Simulation summary

A manganese-on-gallium substitution adjacent to a sulfur-on-nitrogen substitution (MnGa–SN) in GaN (spin magnetic moments of 4 and 5 μB in charge states +1 and 0, respectively, metastable in charge state +1) was studied in DD-r2SCAN (remark: such values missed their lab check), where its emission width at 0 K (electron capture at charge +1) equals 0.48 eV.
Within DD-r2SCAN, As on Si's site next to C on O's site in α-quartz SiO2 (P3221) (net spin 1 μB at charge 0 and 0 μB at charge -1) (remark: it has rearranged away from the named sites; such values missed their lab check) is found to have an emission width at 0 K (electron capture at charge 0) of 0.64 eV and an emission width at 0 K (hole capture at charge -1) of 0.64 eV.
Within HSE, Au on Si's site next to interstitial C in diamond cubic Si (Fd-3m) (net spin 2 μB at charge +1 and 1 μB at charge 0) (remark: the same atoms are lower as another defect; the spin is unsure; such values missed their lab check) is found to have an emission width at 0 K (electron capture at charge +1) of 0.12 eV.
Ge on Y's site in cubic Y2O3 (Ia-3) (on the Y site with 6 O neighbours at a mean 2.28 Å, net spin 0 μB at charge +1 and 1 μB at charge 0) was studied in r²SCAN (remark: one charge is never the lowest (negative U); one vibration describes it poorly; the host also self-traps holes; such values missed their lab check), where its emission width at 0 K (hole capture at charge 0) equals 0.46 eV.
A rhodium-on-indium substitution (RhIn) in InP (spin magnetic moments of 0 and 1 μB in charge states +2 and +1, respectively) was studied in HISS (remark: such values missed their lab check), where its emission width at 0 K (electron capture at charge +2) equals 0.16 eV.
Within r²SCAN, a nickel-on-silicon substitution (NiSi) in sinoite (Si2N2O) (spin magnetic moments of 4 and 3 μB in charge states 0 and -1, respectively) (remark: the spin is unsure; such values missed their lab check) is found to have an emission width at 0 K (electron capture at charge 0) of 0.55 eV.
A rhodium-on-germanium substitution (RhGe) in rutile GeO2 (No. 136) (spin magnetic moments of 1 and 0 μB in charge states 0 and -1, respectively) was studied in HSE (remark: such values missed their lab check), where its emission width at 0 K (electron capture at charge 0) equals 0.58 eV and its emission width at 0 K (hole capture at charge -1) equals 0.57 eV.
Within r²SCAN, molybdenum at an interstitial site (Mo_i) in sapphire (Al2O3) (spin magnetic moments of 1 and 0 μB in charge states +1 and 0, respectively) (remark: such values missed their lab check) is found to have an emission width at 0 K (hole capture at charge 0) of 0.74 eV.
Within DD-r2SCAN, an arsenic-on-oxygen substitution (AsO) in ZnO (spin magnetic moments of 1 and 0 μB in charge states +4 and +3, respectively) (remark: it has rearranged away from the named sites; one charge is never the lowest (negative U); the same atoms are lower as another defect; an unsure charge correction; such values missed their lab check) is found to have an emission width at 0 K (electron capture at charge +4) of 0.42 eV.
Within DD-r2SCAN, a substitutional silicon impurity adjacent to a vacancy (SiGe–VGe) in Ge (spin magnetic moments of 0 and 1 μB in charge states 0 and -1, respectively, metastable in charge state -1) (remark: the spin is unsure; the pair isn't bound at some charges; depends on the cell's size; such values missed their lab check) is found to have an emission width at 0 K (hole capture at charge -1) of 0.04 eV.
Within HISS, a magnesium-on-silicon substitution (MgSi) in 3C-SiC (No. 216) (spin magnetic moments of 2 and 1 μB in charge states 0 and -1, respectively) (remark: such values missed their lab check) is found to have an emission width at 0 K (electron capture at charge 0) of 0.43 eV and an emission width at 0 K (hole capture at charge -1) of 0.39 eV.
Within HISS, antisite zinc on the gallium sublattice adjacent to a gallium-site vacancy (ZnGa–VGa) in InGaZnO4 (No. 10) (cation-ordered structure, total magnetic moment 4 μB for q = +2 and 3 μB for q = +1) (remark: the same atoms are lower as another defect; such values missed their lab check) is found to have an emission width at 0 K (electron capture at charge +2) of 0.45 eV.
A carbon-on-silicon substitution (CSi) in beta-Si3N4 (spin magnetic moments of 1 and 0 μB in charge states -3 and -4, respectively) was studied in DD-r2SCAN (remark: one charge is never the lowest (negative U); it has rearranged away from the named sites; the same atoms are lower as another defect; an unsure charge correction; such values missed their lab check), where its emission width at 0 K (hole capture at charge -4) equals 0.64 eV.
An antimony-on-nitrogen substitution (SbN) in AlN (spin magnetic moments of 0 and 1 μB in charge states +6 and +5, respectively) was studied in HSE (remark: one charge is never the lowest (negative U); an unsure charge correction; such values missed their lab check), where its emission width at 0 K (electron capture at charge +6) equals 0.53 eV.
Within HISS, a technetium-on-zirconium substitution (TcZr) in monoclinic ZrO2 (No. 14) (spin magnetic moments of 3 and 2 μB in charge states 0 and -1, respectively) (remark: such values missed their lab check) is found to have an emission width at 0 K (electron capture at charge 0) of 0.58 eV.
Within HSE, a nitrogen-on-oxygen substitution adjacent to a nitrogen-on-oxygen substitution (NO–NO) in monoclinic HfO2 (No. 14) (O sites with 3 Hf ligands, mean bond length 2.08 Å, and 3 Hf ligands, mean bond length 2.08 Å, net spin moment 2 μB when the charge is +2 and 1 μB when it is +1) (remark: the spin is unsure; the host also self-traps holes; such values missed their lab check) is found to have an emission width at 0 K (hole capture at charge +1) of 0.56 eV.